Computed values

formula & symmetry & system & functional & remark & result \\
\hline
Pt₉MnHf₂ & P4/mmm & opposite spins on successive (001) layers & HSE06 & - & DOS within ~0.4 eV of EF 0.354 states/eV per atom; maximum atom-resolved spin moment 4.421 Bohr magnetons \\
Pt₂Ta₂HfS₁₀ & C2/m & (001)-plane biaxial strain: +4.5%, cell clamped out of plane & rev-vdW-DF2 & - & DOS within ~0.4 eV of EF 0.335 states/eV per atom; strain-induced change in total energy 25.86 meV per atom; average in-plane stress (σxx + σyy)/2 (tensile > 0) 4.296 GPa \\
La8In6AlTl & Fmm2 & - & PBEsol & - & DOS within ~0.4 eV of EF 1.250 states/eV per atom \\
OsGe & P2₁3 & - & MS1 & - & V/N 14 Å^3/atom \\
TaScO₄ & Cmmm & -2% [010] uniaxial strain & PBEsol & without LO-TO splitting & maximum zone-center phonon frequency (no LO-TO splitting) 824 cm⁻¹ \\
Ag₂TeCl₆ & R3̄ & under biaxial strain of -0.5% in the (112̄0) plane & r²SCAN+D3(BJ) & - & strain-induced change in total energy 0.201 meV per atom; average in-plane stress (σxx + σyy)/2 (tensile > 0) -0.138 GPa \\
C₂H₆Zn & P2₁/c & at a pressure of 6 GPa & mTASK & doubtful & mh* (harmonic average over directions) 1.550 m_e \\
C₂H₂Cl₄ & P2₁/c & - & TASK & doubtful & mh* (harmonic average over directions) 3.131 m_e \\